DFT results

methylated amorphous SiO₂ as a model for SiOCH, with 2.8 Si–CH₃ nm⁻² and 1.4 OH nm⁻², reaction O-H* + IMe → O* and (IMe·H)* (IMe = 1,3-dimethylimidazol-2-ylidene), 1.45 nm² cell by rev-vdW-DF2//r2SCAN+rVV10 (remark: not checked against measurements; one patch of a glass that a learned potential made; the slab may have a lower form) => energy change of reaction from isolated reactants to adsorbed products -1.41 eV
elementary step Al(C₂H₅)I₂* → AlI₂* + C₂H₅* on Al₃Sc(111) with mixed Al/Sc termination by optB88-vdW//rev-vdW-DF2 (remark: this method puts whole depositions too far uphill) => reaction energy with each species adsorbed separately 0.51 eV
the reaction RuCl(CO)3* → RuCl(CO)2* + CO* on Ru/Si-terminated CsCl-type RuSi(110) by rev-vdW-DF2 (remark: this method puts whole depositions too far uphill) => reaction energy with each species adsorbed separately -0.46 eV
the reaction Ti(N(CH3)2)2(CH3)Cl* + H* → Ti(N(CH3)2)2Cl* + CH4* on Al-terminated γ-TiAl(110) by r2SCAN+rVV10//rev-vdW-DF2 (remark: this method puts whole depositions too far uphill; the slab's lower magnetic state isn't used) => reaction energy with each species adsorbed separately -0.04 eV